Simulation summary

At the SevenNet-l3i5 (machine-learned potential) level, BaSrAl$_{4}$O$_{8}$ (P$\bar{3}$1m) shows a bulk modulus B$_{0}$ of 92 GPa.
At the vdW-DF3-opt1 level, SrS$_{3}$ (strontium trisulfide) (Aea2) shows an average electron effective mass of 0.72 m_0.
At the DFT (PBEsol) level, Pd$_{2}$In$_{3}$ (P$\bar{3}$m1) ((10$\bar{1}$0) biaxial strain, ε = -1%) shows a volume of 19.4 Å³/atom.
According to HSEsol, HgBr (mercury monobromide) (I4/mmm) has an average electron effective mass of 0.36 m_0.
At the DFT (PBEsol) level, Hf$_{5}$Mn$_{4}$Cu (P4/mmm) (uniaxial strain ∥ [110]: -2.4%) shows an electronic DOS in a window of about ±0.2 eV centered on the Fermi energy of 1.045 states/eV per atom, a spin polarization near the Fermi level of -34.86 %, a largest atomic spin magnetic moment of 0.885 μ_B, an energy relative to the unstrained structure of 3.632 meV per atom and an axial stress under uniaxial loading (tensile positive) of -3.194 GPa.
At the PBEsol+DMFT level, Ti2GaC MAX phase (P63/mmc) (-1.5% biaxial strain in the (11-20) plane) shows a theoretical energy band gap of 0.00 eV.
At the SevenNet-0 (machine-learned potential) level, Co$_{2}$Rh$_{2}$NiAg (Amm2) (remark: without LO-TO splitting) shows a maximum zone-center phonon frequency (no LO-TO splitting) of 240 cm-1.
According to rSCAN, Sc$_{2}$NbB$_{6}$ (P6/mmm) has a heat of formation of -0.97 eV per atom.
At the DFT (PBEsol) level, La$_{4}$PtSe$_{3}$ (Cmmm) (uniaxial strain ∥ [010]: -0.5%) shows an electronic DOS in a window of about ±0.2 eV centered on the Fermi energy of 0.666 states/eV per atom, an energy relative to the unstrained structure of 0.279 meV per atom and an axial stress under uniaxial loading (tensile positive) of -0.599 GPa.
At the SevenNet-l3i5 (machine-learned potential) level, Mg$_{2}$Pd$_{2}$Ga$_{3}$ (C2/m) (remark: without LO-TO splitting) shows a maximum zone-center phonon frequency (no LO-TO splitting) of 217 cm-1.
According to EAM (force field), CoAg$_{8}$ (I4/mmm) has a lowest Γ-point phonon frequency excluding acoustic modes (imaginary reported as negative) of 86.40 cm-1.
According to r²SCAN+rVV10, 2H-tungsten(IV) telluride has a volume of 25.8 Å³/atom.
According to r2SCAN meta-GGA, Ba$_{2}$Bi$_{2}$S$_{7}$ (Imma) has an electronic DOS in a window of about ±0.4 eV centered on the Fermi energy of 0.317 states/eV per atom.
According to DFT (PBEsol), Cs2KTiF6 (Fm-3m) (-0.75% biaxial strain in the (111) plane) (remark: doubtful: the cells may be in different spin or electronic states, so their differences needn't come from the stated change) has an electronic DOS in a window of about ±0.2 eV centered on the Fermi energy of 0.729 states/eV per atom and an energy relative to the unstrained structure of -0.434 meV per atom.
According to r2SCAN meta-GGA, Sr$_{2}$Ag$_{2}$TiSe$_{5}$ (C2/m) has a heat of formation of -1.32 eV per atom.
According to DFT-LDA, UPdSb$_{2}$ (P4/nmm) (+3% biaxial (001) strain at constant perpendicular cell length) has a net magnetization of 0.00 Bohr magnetons per atom.